Crystal & Case & Method & Remark & Arrhenius desorption activation energy of the intact molecule at 250 °C [eV] & log10 of the rate constant for non-dissociative desorption in s⁻¹ at 150 °C & log10 of the rate constant for non-dissociative desorption in s⁻¹ at 250 °C & log10 of the rate constant for non-dissociative desorption in s⁻¹ at 350 °C \\
\hline
bare W(110) slab & (cyclopentadienyl)tris(dimethylamido)hafnium adsorbed on a full inhibitor layer of trimethoxy(phenyl)silane (bound by SiPh(OMe)3 → SiC9H13O3* + ½ H2; 1.3 per nm²), less one molecule per cell,, 1.48 nm² supercell & transition-state theory on rev-vdW-DF2//r2SCAN+rVV10 & not checked against measurements; with estimated vibrations & 1.49 & 6.2 & 9.7 & 11.9 \\
amorphous SiO$_{2}$ surface with an OH density of 4.1 nm⁻² & dichlorobis(cyclopentadienyl)hafnium adsorbed on a full inhibitor layer of bis(dimethylamino)dimethylsilane (bound by SiMe2(NMe2)2 + H* → SiC4H12N* + C2H7N; 2.1 per nm²), less one molecule per cell,, 1.45 nm² supercell & transition-state theory on optB88-vdW//r2SCAN+rVV10 & not checked against measurements; one patch of a glass that a learned potential made; the reference layer relaxed to a lower form; the slab has a lower form; with estimated vibrations & 1.01 & 5.6 & 8.0 & 9.5 \\